Formula  Symmetry  System  Method  Remark  Result
NbTaCSe₂  -  freestanding sheet, 2L, parallel, top-layer Se over bottom-layer Nb  r2SCAN+D3(BJ)  -  cell parameter a 3.320 Å; avg. NN distance rNN 2.386 Å; thickness excluding van der Waals radii 14.90 Å; center-to-center interlayer distance 9.032 Å
CoLaGeP  P4/nmm  -  DFT-r2SCAN  -  volume 20 Å3/atom
Nb₂GaScO₈  P2  1:1 superlattice  MACE-MPA-0 (machine-learned potential)  -  K0 167 GPa
TiHf₂N  Cmmm  -  PBEsol+DMFT  -  maximum PM-phase persistent d-shell moment 0.178 μB; largest instantaneous d-electron local moment 1.588 μB; effective mass enhancement 1.146
CoAgCu4  Amm2  1 + 1 superlattice  PBEsol+DMFT  -  maximum PM-phase persistent d-shell moment 1.125 μB; largest instantaneous d-electron local moment 1.645 μB; effective mass enhancement 2.844
Ti4CrWGa4  P4/m  -  PET-OMat-S (machine-learned potential)  -  volume 16 Å3/atom
Au₂NiFe  P4mm  -  DFT-r2SCAN  doubtful: it relaxed to a cell whose proportions differ from the given one's by over 8%  formation enthalpy 0.0 eV atom⁻¹
MnSeS  P-3m1  4:4 superlattice  rev-vdW-DF2  -  total magnetic moment per atom 0.9 Bohr magnetons per atom
MnCuNaTe₂  P3m1  -  PBEsol0  -  total magnetic moment per atom 1.0 Bohr magnetons per atom
TiNi4  R-3m  -  DFT-r2SCAN  -  formation enthalpy 0.0 eV atom⁻¹
LaGaTeSe  Pm  2 + 2 superlattice  Hartree-Fock  -  median optical excitation energy 9.142 eV
Sn₄Ag₂ZrHf  P4mm  -  PET-OMat-S (machine-learned potential)  -  volume 22 Å3/atom
FeMoV₃Ti₃  R3  1:1 superlattice  MACE-MPA-0 (machine-learned potential)  -  volume 14 Å3/atom
NdSeF  P4/nmm  -  PBEsol+U+SOC  -  total magnetic moment per atom 1.0 Bohr magnetons per atom
SrNiRuSi2  I-4m2  -  TPSS  -  average DOS within approximately ±0.4 eV of the Fermi level 0.433 states/eV per atom
V₆TiHf  P4mm  1:1 superlattice  PET-MAD-S 1.6 (machine-learned potential)  -  K0 115 GPa